First-principles data

rhombohedral Al2 O3 in R3̄ by DFT (PBEsol) -> relative total energy (R3̄c phase taken as zero) 73.87 meV atom⁻¹
monoclinic Ge1 O4 Sn1 in P2₁/c, +1.6% (001) biaxial strain, out-of-plane dimension fixed by DFT (PBE) -> mean NN distance 1.946 Å, distance from tin to the closest atom in its first coordination shell 2.066 Å, longest Sn–neighbour distance in the first coordination sphere 2.111 Å